DFT results

A two-dimensional structure of La₂O₂Bi₂Se₃S was studied in r²SCAN (remark: doubtful: it includes the strain energy of another functional's geometry), where its enthalpy of mixing from the two-dimensional end members LaOBiS₂ and LaOBiSe₂ of the same structure type equals -8.933 meV atom⁻¹.